DFT results

Q: What does r2SCAN+rVV10 give for HfO$_{2}$ (polar orthorhombic Pca2₁) doped with Sc on 6.25% of the cation sublattice and charge-balanced by vacancies on 1.56% of O sites ((111) film, biaxial strain ε = -1%, one quasi-random cation arrangement in a Hf$_{30}$Sc$_{2}$O$_{63}$ cell)?
A: The mean atomic charge of Sc from Bader analysis is 2.11 e, the mean atomic charge of Hf from Bader analysis is 2.73 e and the mean atomic charge of O from Bader analysis is -1.36 e.

Q: What does r2SCAN+rVV10 give for monoclinic (P21/c) Hf0.5Zr0.5O2 with Sc on 18.8% of the cation sites and compensating vacancies on 4.69% of the O sites (stress-free, one quasi-random Hf13Zr13Sc6O61 cell)?
A: The mean atomic charge of Sc from Bader analysis is 2.11 e, the mean atomic charge of Hf from Bader analysis is 2.71 e, the mean atomic charge of Zr from Bader analysis is 2.67 e and the mean atomic charge of O from Bader analysis is -1.35 e.

Q: What does r2SCAN+rVV10 give for P42/nmc tetragonal Hf$_{0.5}$Zr$_{0.5}$O$_{2}$, Sc on 6.25% of cation sites, compensating O vacancies on 1.56% of O sites (in-plane lattice fixed to the polar phase's (111) plane at +3% biaxial strain, most stable orientation of this phase, one Hf$_{15}$Zr$_{15}$Sc$_{2}$O$_{63}$ special quasirandom structure) (remark: the tetragonal cell is distorted, and is tetragonal only on average)?
A: The mean atomic charge of Sc from Bader analysis is 2.12 e, the mean atomic charge of Hf from Bader analysis is 2.73 e, the mean atomic charge of Zr from Bader analysis is 2.69 e and the mean atomic charge of O from Bader analysis is -1.36 e.

Task: estimate the r2SCAN+rVV10 result for P42/nmc tetragonal Hf$_{0.5}$Zr$_{0.5}$O$_{2}$, Sc on 12.5% of cation sites, compensating O vacancies on 3.12% of O sites (in-plane lattice fixed to the polar phase's (111) plane at +2% biaxial strain, most stable orientation of this phase, one Hf$_{14}$Zr$_{14}$Sc$_{4}$O$_{62}$ special quasirandom structure) (remark: the tetragonal cell is distorted, and is tetragonal only on average).
Answer: mean atomic charge of Sc from Bader analysis 2.12 e, mean atomic charge of Hf from Bader analysis 2.73 e, mean atomic charge of Zr from Bader analysis 2.69 e and mean atomic charge of O from Bader analysis -1.36 e

Task: estimate the r2SCAN+rVV10 result for HfO$_{2}$:(Sc,Nb) in the polar Pca2₁ phase, on 12.5% and 12.5% of cation sites respectively (stress-free, Hf$_{24}$Sc$_{4}$Nb$_{4}$O$_{64}$ SQS supercell, one configuration).
Answer: mean atomic charge of Sc from Bader analysis 2.13 e, mean atomic charge of Hf from Bader analysis 2.73 e, mean atomic charge of Nb from Bader analysis 2.88 e and mean atomic charge of O from Bader analysis -1.34 e

Task: estimate the r2SCAN+rVV10 result for antipolar orthorhombic (Pbca) ZrO2 with Sc on 6.25% of the cation sites and compensating vacancies on 1.56% of the O sites (clamped to the polar phase's (111) plane at +3% biaxial strain, in its own lowest orientation, one quasi-random Zr30Sc2O63 cell).
Answer: mean atomic charge of Sc from Bader analysis 2.12 e, mean atomic charge of Zr from Bader analysis 2.69 e and mean atomic charge of O from Bader analysis -1.35 e

Q: What does r2SCAN+rVV10 give for P21/c-phase HfO$_{2}$ with 6.25% of the cation sites taken by Sc and 3.12% of the anion sites taken by F (stress-free, Hf$_{30}$Sc$_{2}$O$_{62}$F$_{2}$ SQS supercell, one configuration)?
A: The mean atomic charge of Sc from Bader analysis is 2.14 e, the mean atomic charge of Hf from Bader analysis is 2.72 e, the mean atomic charge of O from Bader analysis is -1.36 e and the mean atomic charge of F from Bader analysis is -0.81 e.

Task: estimate the r2SCAN+rVV10 result for polar orthorhombic (Pca21) ZrO$_{2}$ with Sc on 12.5% of the cation sites and F on 6.25% of the anion sites (stress-free, Zr$_{28}$Sc$_{4}$O$_{60}$F$_{4}$ SQS supercell, one configuration).
Answer: mean atomic charge of Sc from Bader analysis 2.14 e, mean atomic charge of Zr from Bader analysis 2.69 e, mean atomic charge of O from Bader analysis -1.34 e and mean atomic charge of F from Bader analysis -0.82 e

Task: estimate the r2SCAN+rVV10 result for Hf$_{0.5}$Zr$_{0.5}$O$_{2}$ (polar orthorhombic Pca2₁) doped with Sc on 12.5% of the cation sublattice and charge-balanced by vacancies on 3.12% of O sites (stress-free, Hf$_{14}$Zr$_{14}$Sc$_{4}$O$_{62}$ SQS supercell, one configuration).
Answer: mean atomic charge of Sc from Bader analysis 2.12 e, mean atomic charge of Hf from Bader analysis 2.73 e, mean atomic charge of Zr from Bader analysis 2.68 e and mean atomic charge of O from Bader analysis -1.36 e

Q: What does r2SCAN+rVV10 give for antipolar orthorhombic (Pbca) Hf0.5Zr0.5O2 with Sc on 3.12% of the cation sites and Ta on 3.12% of the cation sites (stress-free, one quasi-random Hf15Zr15ScTaO64 cell)?
A: The mean atomic charge of Sc from Bader analysis is 2.14 e, the mean atomic charge of Hf from Bader analysis is 2.73 e, the mean atomic charge of Zr from Bader analysis is 2.69 e, the mean atomic charge of Ta from Bader analysis is 3.04 e and the mean atomic charge of O from Bader analysis is -1.35 e.

Q: What does r2SCAN+rVV10 give for antipolar orthorhombic (Pbca) Hf0.5Zr0.5O2 with Sc on 6.25% of the cation sites, compensating vacancies on 1.56% of the O sites and uncompensated vacancies on 3.12% of the O sites (stress-free, one quasi-random Hf15Zr15Sc2O61 cell)?
A: The mean atomic charge of Sc from Bader analysis is 2.08 e, the mean atomic charge of Hf from Bader analysis is 2.67 e, the mean atomic charge of Zr from Bader analysis is 2.58 e and the mean atomic charge of O from Bader analysis is -1.36 e.

Q: What does r2SCAN+rVV10 give for O-deficient, Sc-doped monoclinic Hf$_{0.25}$Zr$_{0.75}$O$_{2}$ (P21/c), 6.25% of cation sites holding Sc and 1.56% of O sites empty for charge neutrality (stress-free, Zr$_{23}$Hf$_{7}$Sc$_{2}$O$_{63}$ SQS supercell, one configuration)?
A: The mean atomic charge of Sc from Bader analysis is 2.11 e, the mean atomic charge of Zr from Bader analysis is 2.68 e, the mean atomic charge of Hf from Bader analysis is 2.72 e and the mean atomic charge of O from Bader analysis is -1.35 e.

Q: What does r2SCAN+rVV10 give for the nonpolar orthorhombic Pbcn polymorph of ZrO$_{2}$ in which Sc occupies 6.25% of the metal positions and F occupies 3.12% of the anion positions (stress-free, Zr$_{30}$Sc$_{2}$O$_{62}$F$_{2}$ SQS supercell, one configuration)?
A: The mean atomic charge of Sc from Bader analysis is 2.15 e, the mean atomic charge of Zr from Bader analysis is 2.70 e, the mean atomic charge of O from Bader analysis is -1.35 e and the mean atomic charge of F from Bader analysis is -0.82 e.

Task: estimate the r2SCAN+rVV10 result for tetragonal (P42/nmc) ZrO$_{2}$ co-doped with 6.25 at.% Sc and 6.25 at.% V (cation basis) (stress-free, Zr$_{28}$Sc$_{2}$V$_{2}$O$_{64}$ SQS supercell, one configuration).
Answer: mean atomic charge of Sc from Bader analysis 2.15 e, mean atomic charge of Zr from Bader analysis 2.70 e, mean atomic charge of V from Bader analysis 2.32 e and mean atomic charge of O from Bader analysis -1.32 e

Q: What does r2SCAN+rVV10 give for tetragonal (P42/nmc) HfO$_{2}$ co-doped with 6.25 at.% Sc and 6.25 at.% Nb (cation basis) (stress-free, Hf$_{28}$Sc$_{2}$Nb$_{2}$O$_{64}$ SQS supercell, one configuration)?
A: The mean atomic charge of Sc from Bader analysis is 2.14 e, the mean atomic charge of Hf from Bader analysis is 2.74 e, the mean atomic charge of Nb from Bader analysis is 2.85 e and the mean atomic charge of O from Bader analysis is -1.35 e.

Q: What does r2SCAN+rVV10 give for tetragonal (P42/nmc) ZrO$_{2}$ co-doped with 3.12 at.% Sc and 3.12 at.% Nb (cation basis) (stress-free, Zr$_{30}$ScNbO$_{64}$ SQS supercell, one configuration)?
A: The mean atomic charge of Sc from Bader analysis is 2.14 e, the mean atomic charge of Zr from Bader analysis is 2.70 e, the mean atomic charge of Nb from Bader analysis is 2.85 e and the mean atomic charge of O from Bader analysis is -1.34 e.